r²SCAN predicts that Nb2TiVS2O6 (space group Amm2) (remark: doubtful) has a density of states within about 0.4 eV of the Fermi energy of 0.173 states/eV per atom and a spin polarization near EF of 40.21 %. OFR2 predicts that a neutral nitrogen vacancy (site 3 of 3) in Mg₂MnGaN₄ (space group Pmn2₁) (32-atom simulation cell) has a theoretical maximum gap around the Fermi energy of 0.469 eV and a theoretical gap between the highest occupied and lowest unoccupied levels of 0.469 eV.